According to r²SCAN+rVV10, a slab model of the orthorhombic Pca21 Hf<sub>0.5</sub>Zr<sub>0.5</sub>O<sub>2</sub> (011) surface (free-standing, 8 cation layers) (polar axis c, Hf and Zr in alternate planes, with 1 NH3 taken up on each face per 37 Å² cell) (remark: not checked against measurements; it may have no barrier to the lower form; only metastable) has a bulk-referenced out-of-plane strain between cation planes 7 and 8 (labeled from the face with positive bound polarization charge) of -11.3 %. According to r²SCAN+rVV10, a free-standing (011) film of 8 cation layers cut from polar orthorhombic (Pca21) ZrO2 (polar axis c, at -3% biaxial strain, with 1 × (OH⁻ added on the positive face and H⁺ added on the negative face) per 36 Å² cell) (remark: not checked against measurements; it may have no barrier to the lower form; only metastable) has a bulk-referenced out-of-plane strain between cation planes 7 and 8 (labeled from the face with positive bound polarization charge) of -12.7 %.